First-principles data

Crystal  Space group  Case  Theory  Remark  Result
hexagonal La2O3  P-3m1  N on O's site next to N on O's site, charge +2, at a 6-fold site of O and a 4-fold site of O, Cs symmetry, local vibrational mode: the only one, mainly a stretch of N-N  r2SCAN  its lab check passed, but had no case like this  harm. freq. 1482 cm-1; harmonic frequency with ¹⁵N substituted for ¹⁴N at both N atoms of the defect 1432 cm-1
monoclinic hafnia  P2$_1$/c  O vacancy defect adjacent to Sr at the Hf position ($\mathrm{Vac_{O}}$–$\mathrm{Sr_{Hf}}$), at the O site with 3 Hf neighbors (average distance 2.08 Å), spin moment 0 μB in the +2 charge state and 1 μB in the +1 charge state, with the +1 charge state in a metastable structure  HSE06  one charge is never the lowest (negative U); the host also self-traps holes; such energies were too low in their lab check  vertical emission energy for radiative hole capture at charge state +1 2.55 eV; vertical photoionization energy for hole emission from charge state +2 5.12 eV
otherwise clean GaP(110) surface  -  reaction Cl* + H* → HCl(g) (recombinative desorption) at two top atoms that face each other across a trough (Ga-Cl and P-H), 1.25 nm² supercell  r2SCAN+rVV10  its k-points omit Γ, so the gap may be too wide  highest occupied level of the slab relative to the vacuum level before the reaction -6.00 eV; vacuum-referenced LUMO level of the slab prior to the reaction -4.18 eV; energy of the slab's highest occupied state with respect to vacuum after reaction and desorption of any gaseous byproduct -5.79 eV; energy of the slab's lowest unoccupied state relative to the vacuum level after reaction and removal of any gas-phase product -3.92 eV
SnS-type GeS monolayer  -  at +2% biaxial strain, in a form that is relaxed from a start with the two planes slid opposite ways, and the metals close together between the chalcogens, on the polar form's lattice  r2SCAN  not checked against measurements  energy referenced to the polar state 53.13 meV per 4-atom cell
amorphous In-Ga-Zn oxide (In:Ga:Zn = 1:3:2)  -  O atom (bonded to 2 Ga and 2 Zn; 2.23 Å from the defect) at an O vacancy with one H 3.9 Å away (charge -1; as H on metal; the missing O was bonded to 1 Ga and 3 Zn; the metals nearest to the vacant site are Ga at 1.6 Å, Zn at 1.6 Å, Ga at 2.0 Å, Ga at 3.2 Å and Ga at 3.3 Å)  HSE06 on r2SCAN geometries  such values missed their lab check; a learned potential made the glass; it may ionize in a larger cell; metals trap two of the electrons, and in HSE06 such forms are almost never as stable as charge +1  electric quadrupole coupling constant C_Q of the O-17 nucleus 3.59 MHz
gas-phase reaction MoOF4 + Si(OOH)(OSiH3)3 → Mo(OOSi(OSiH3)3)(OH)F4  -  second reactant: a molecular model of a hydroperoxide; surface modeled: silica  ωB97X-D3(BJ)  the new group bends back onto the metal, which a surface may not allow  ZPE contribution to the enthalpy of reaction 5.5 kJ mol⁻¹
amorphous oxide of Ga and Zn in the atomic ratio 1:5  -  Zn atom (bonded to 4 O; 3.45 Å from the defect) at interstitial H (charge +1; as a hydroxyl; nearest metals Zn at 2.4 Å, Zn at 2.5 Å, Zn at 2.5 Å, Zn at 2.6 Å and Zn at 2.6 Å)  r2SCAN  such values missed their lab check; a learned potential made the glass  QCC C_Q for Zn-67 30.1 MHz; quadrupole asymmetry parameter η 0.36
amorphous InGaZnO$_4$ with 2 Cl substituted for each O at 0.9 per nm², from the bare surface  -  recoil ejection of ZnCl from the surface, collective outward surface-normal recoil of 12.04 eV on ZnCl with its co-shared ligands, 2 Zn-O, 1 Zn-Cl and 1 Cl-Zn substrate bonds, Zn 1.37 Å below the highest atom, 1.16 nm² cell, 0 K, one trajectory  r2SCAN molecular dynamics  a learned potential made the glass  magnetic moment enclosed by the atom-centred spheres of the ZnCl at a simulation time of 10.55 fs 0.00 μ_B; magnetic moment enclosed by the atom-centred spheres of the ZnCl at a simulation time of 22.09 fs 0.00 μ_B; magnetic moment enclosed by the atom-centred spheres of the ZnCl at a simulation time of 34.09 fs 0.00 μ_B; magnetic moment enclosed by the atom-centred spheres of the ZnCl at a simulation time of 47.01 fs 0.00 μ_B; magnetic moment enclosed by the atom-centred spheres of the ZnCl at a simulation time of 61.13 fs 0.00 μ_B; magnetic moment enclosed by the atom-centred spheres of the ZnCl at a simulation time of 75.32 fs 0.00 μ_B
2H-stacked MoS$_2$ (P63/mmc) in which iron substitutes for 4.17% of the molybdenum atoms (impurity density 7.7×10²⁰ cm⁻³)  -  no SOC, bulk layered, periodic neutral dopants at the undoped r2SCAN+rVV10 lattice constants, mm2 site  r2SCAN on r2SCAN+rVV10 geometries  not checked against measurements; another form is close in energy, and other methods may prefer it  Fe contribution to the conduction band minimum 5.9 %; exchange splitting of the conduction band minimum (minority minus majority spin) -0.081 eV
P substituting for Al at the coincidence interface of Al3Sc(111) with N-terminated WC-type TaN(0001)  -  one solute atom per 0.87 nm², matched at 1:4 surface cells, rotated by 0°, TaN strained by -1.6% and -1.6%  PBEsol  not checked against measurements; an idealized interface, with no sites tried inside the TaN  solute segregation energy to the energetically preferred site from a substitutional site in bulk Al$_3$Sc (negative if bound) -0.19 eV
SiH2I adsorbed on Si-terminated IrSi(011) (axes b < a < c) precovered with 2.5 CH2CHCH2 per nm²  -  surface cell area 1.57 nm²  r2SCAN+rVV10//rev-vdW-DF2  the same calculation in rev-vdW-DF2 missed its lab check on clean surfaces; an adsorbed state may be short-lived  adsorption energy penalty vs. the clean surface (positive = weaker binding) 0.14 eV
clean Ru(0001)  -  ordered monolayer of the carboxylic acid C7H5F9O2 (R-COOH → RCOO* + ½ H2, R = 1H,1H,2H,2H-perfluorohexyl)  BEEF-vdW on rev-vdW-DF2 geometries  not checked against measurements; a small difference, which magnifies errors  reaction energy per additional molecule as coverage goes from 2.27 to 2.65 nm⁻² (negative if favourable) -1.5 eV; reaction energy per additional molecule as coverage goes from 2.65 to 3.17 nm⁻² (negative if favourable) -1.5 eV
vapor-phase conversion of RuH$_2$(PF$_3$)$_3$ into RuH$_3$(SiH$_3$)(PF$_3$)$_3$ via SiH$_4$ oxidative addition  -  -  ωB97X-D3(BJ)  an atom bridges the metal and another atom in the product; the path may end in a higher isomer of the product  Δ$_r$S(298 K, 1 bar) -149.2 J/(mol K); ZPE contribution to the enthalpy of reaction 8.3 kJ mol⁻¹
the gas-phase dissociative ionization e⁻ + Zr(OMe)4(SMe2) → Zr(OMe)4 + Me2S⁺ + 2 e⁻  -  -  B2GP-PLYP-D3(BJ)//ωB97X-D3(BJ)  not checked against measurements  reaction threshold energy from thermochemistry at 0 K 8.97 eV
a shorted capacitor of polar (Pca21) Hf0.5Zr0.5O2 (001) between Mo(110) electrodes  -  8 cation planes thick, ordered alloy, bcc Mo strained to fit the film, single domain, polarization counted from cubic fluorite, with In in place of all the outermost cations and 1/2 O removed for each outermost cation at its top interface, polarized away from the top interface  r2SCAN+rVV10  not checked against measurements  mean out-of-plane polar shift between the cation and anion sublattices in the bulk 0.29 Å
Nb in place of one Ti atom 3.1 Å below the Si/Ti-terminated TiSi(210) surface  -  axes b < c < a  BEEF-vdW on rescaled rev-vdW-DF2 geometries  the same calculation in rev-vdW-DF2 missed its lab check on pure metals  Nb-for-Ti substitution energy vs. solid niobium and titanium 0.12 eV; energy change on moving the impurity to this site from an equivalent site 5.1 Å below the surface -0.09 eV